Calculated properties

We ran r2SCAN + T-matrix and Boltzmann transport on interstitial H in zinc-blende GeSi (F-43m) (ordered model, charge +1, no free-carrier scattering) (remark: this method missed its lab check on dopants that give free carriers; the real, disordered material conducts heat much less well; rough, as an atom is too loosely held to be harmonic) and found that its lattice thermal conductivity at 300 K (1e17 defects/cm³) is 128 W/(m K), its lattice thermal conductivity at 300 K (1e18 defects/cm³) is 127 W/(m K), its lattice thermal conductivity at 300 K (1e19 defects/cm³) is 119 W/(m K), its lattice thermal conductivity at 300 K (1e20 defects/cm³) is 87.8 W/(m K) and its lattice thermal conductivity at 300 K (1e21 defects/cm³) is 43.9 W/(m K). We ran PBEsol (partly with r2SCAN force constants) + Boltzmann transport (3- and 4-phonon scattering) on wurtzite GaN (directionally averaged) (remark: only informally compared with measurements) and found that its lattice thermal conductivity at 300 K (isotopically pure) is 302 W/(m K). We ran r2SCAN + T-matrix and Boltzmann transport on iron at the aluminum position in B3 AlAs (charge state -1, 4 unpaired electrons, free-carrier scattering neglected, defect concentration 1 × 10²⁰ cm⁻³) (remark: this method missed its lab check on dopants that give free carriers; leaves out scattering by the defect's spin or reorientation) and found that its lattice thermal conductivity at 300 K (with only the defect's mass change) is 75.6 W/(m K). We ran HSE06 (partly with r2SCAN force constants) + T-matrix and Boltzmann transport on F on C's site in 4H-SiC (P63mc) (4H polytype, hexagonal (h) C site, charge +3, no free-carrier scattering, 1e20 defects/cm³, averaged over directions) (remark: the same calculation in r2SCAN missed its lab check on dopants that give free carriers; the defect's scattering is probably a little low; rough, as a distortion around the defect is nearly unstable) and found that its lattice thermal conductivity at 300 K (free paths limited by boundaries to 20 nm) is 26.3 W/(m K), its lattice thermal conductivity at 300 K (free paths limited by boundaries to 100 nm) is 57.8 W/(m K) and its lattice thermal conductivity at 300 K (free paths limited by boundaries to 1000 nm) is 99.6 W/(m K). We ran PBEsol (partly with r2SCAN force constants) + T-matrix and Boltzmann transport on hydrogen at the phosphorus position in zincblende GaP (neutral, off-site H, vacancy–interstitial-like, defect concentration 1×10²⁰ cm⁻³) (remark: the same calculation in r2SCAN missed its lab check) and found that its lattice thermal conductivity at 300 K (free paths limited by boundaries to 20 nm) is 5.40 W/(m K), its lattice thermal conductivity at 300 K (free paths limited by boundaries to 100 nm) is 9.81 W/(m K) and its lattice thermal conductivity at 300 K (free paths limited by boundaries to 1000 nm) is 17.1 W/(m K). When beryllium at the aluminum position in sapphire (Al2O3) (q = -1, Be relaxed off-site, no electron–phonon scattering, defect density 1e20 cm⁻³, isotropic average) is calculated with HSE06 (partly with r2SCAN force constants) + T-matrix and Boltzmann transport (remark: the same calculation in r2SCAN missed its lab check on dopants that give free carriers), the lattice thermal conductivity at 300 K (with only the defect's mass change) is 36.4 W/(m K). We ran r2SCAN + T-matrix and Boltzmann transport on oxygen at the arsenic position in zincblende GaAs ([defect] = 1×10²⁰ cm⁻³, q = +1, ignoring scattering from mobile carriers) (remark: this method missed its lab check on dopants that give free carriers; the defect's scattering is probably a little low) and found that its lattice thermal conductivity at 300 K (free paths limited by boundaries to 20 nm) is 5.28 W/(m K), its lattice thermal conductivity at 300 K (free paths limited by boundaries to 100 nm) is 9.64 W/(m K) and its lattice thermal conductivity at 300 K (free paths limited by boundaries to 1000 nm) is 15.2 W/(m K). When silicon on a lattice site in diamond-cubic Ge (Fd-3m) (neutral charge state) is calculated with PBEsol (partly with r2SCAN force constants) + T-matrix and Boltzmann transport (remark: the same calculation in r2SCAN missed its lab check; the host's gap nearly or wholly closes in this functional), the lattice thermal conductivity at 300 K (1e17 defects/cm³) is 49.9 W/(m K), the lattice thermal conductivity at 300 K (1e18 defects/cm³) is 49.9 W/(m K), the lattice thermal conductivity at 300 K (1e19 defects/cm³) is 49.3 W/(m K), the lattice thermal conductivity at 300 K (1e20 defects/cm³) is 45.1 W/(m K) and the lattice thermal conductivity at 300 K (1e21 defects/cm³) is 30.4 W/(m K).